{"formula": "spinel MgRh2O4", "sg": "Fd-3m", "case": "compare: mixture", "xc": "LDA against the same mixture", "energy in LDA above the mixture of its competing phases [meV per atom]": 42}
{"formula": "BaCu₂SeS", "sg": "Pnma, no. 62", "xc": "r2SCAN+rVV10", "density [g/cm³]": 6.21, "energy above competing phases [meV/atom]": -9, "cohesive energy [eV/atom]": 4.37}
{"formula": "recoiling aluminum atom in +1%-strained GaAs", "xc": "PBEsol Born-Oppenheimer dynamics with relativistic knock-on kinematics", "least electron energy that displaces [keV]": 84.7}
{"formula": "TlZrTe2", "sg": "R3m", "xc": "r2SCAN+rVV10", "net magnetic moment [μB/atom]": 0.00}